{"compound": "Cu1 In1 S1 Se1", "space_group": "I2_12_12_1, No. 24", "system": "n-type carriers", "method": "r2SCAN + SOC", "remark": "The undoped crystal's own electrons and holes change the coefficient by 10 μV/K or more up to 10¹⁸ per cm³ at 600 K and up to 10¹⁹ at 900 K, and the second set's often at heavier doping and lower temperature too. Those values hang on the gap, and on giving electrons and holes the same relaxation time. r2SCAN usually makes a gap too narrow. HSE06 gives these bands a gap of 0.97 eV", "Seebeck coefficient at 900 K (doping 1e+18 per cm³) [μV/K]": -99, "Seebeck coefficient at 900 K (doping 1e+19 per cm³) [μV/K]": -117}
{"compound": "Ba2 F6 O1 V1", "space_group": "Cc, No. 9", "method": "r2SCAN+U and HSE06", "largest longitudinal e [C/m²]": 0.82, "largest longitudinal d [pC/N]": 9.5, "largest shear d [pC/N]": 11.5, "size of hydrostatic d [pC/N]": 3.0, "largest longitudinal g [mV m/N]": 92.8, "largest thickness coupling k2 [%]": 5.6}